Q: What does SevenNet-l3i5 (machine-learned potential) give for AgCd2Sc (No. 225) ((111) biaxial strain, ε∥ = +1.6%, ε⊥ = 0)?
A: The minimum optical phonon frequency ω_min at the Γ point (imaginary modes negative) is 74.54 cm⁻¹.

Q: What does PET-MAD-S 1.6 (machine-learned potential) give for Zr2TiZn (P4/mmm) (remark: doubtful: it relaxed to a cell whose proportions differ from the given one's by over 8%)?
A: The minimum optical phonon frequency ω_min at the Γ point (imaginary modes negative) is 125.2 cm⁻¹.

Q: What does MACE-MPA-0 (machine-learned potential) give for NiAs-type niobium(II) sulfide (ε_[1-100] = +1%, uniaxial)?
A: The minimum optical phonon frequency ω_min at the Γ point (imaginary modes negative) is 124.9 cm⁻¹.

Task: estimate the optB88-vdW result for 2H-tungsten(IV) selenide (under +3.6% shear between [11-20] and [1-100]).
Answer: minimum optical phonon frequency ω_min at the Γ point (imaginary modes negative) 21.36 cm⁻¹

Q: What does DFT (r2SCAN) give for HfMoRhZr (No. 99) (pressurized to 3 GPa)?
A: The minimum optical phonon frequency ω_min at the Γ point (imaginary modes negative) is 94.24 cm⁻¹.

Task: estimate the DFT-LDA result for BaCu2Mg2 (No. 139).
Answer: minimum optical phonon frequency ω_min at the Γ point (imaginary modes negative) 100.5 cm⁻¹

Q: What does hybrid DFT (HSE06) give for tetragonal perovskite potassium metaniobate (ε_[001] = -2%, uniaxial)?
A: The minimum optical phonon frequency ω_min at the Γ point (imaginary modes negative) is -160.6 cm⁻¹.

Q: What does hybrid DFT (HSE06) give for Ba3HfZr2O9 (P-3m1) (+3.38% shear strain between [0001] and [11-20])?
A: The minimum optical phonon frequency ω_min at the Γ point (imaginary modes negative) is 83.19 cm⁻¹.

Task: estimate the HSE12 result for Sn3Si5 (I-42m).
Answer: minimum optical phonon frequency ω_min at the Γ point (imaginary modes negative) 84.75 cm⁻¹

Task: estimate the optB88-vdW result for HgN2Sn (No. 122).
Answer: minimum optical phonon frequency ω_min at the Γ point (imaginary modes negative) 58.12 cm⁻¹

Q: What does PET-MAD-S 1.6 (machine-learned potential) give for GaLaMg2Pt (No. 107)?
A: The minimum optical phonon frequency ω_min at the Γ point (imaginary modes negative) is 60.76 cm⁻¹.

Q: What does DFT (PBEsol) give for CGe4Si5 (No. 119) (pressurized to 12 GPa)?
A: The minimum optical phonon frequency ω_min at the Γ point (imaginary modes negative) is 42.50 cm⁻¹.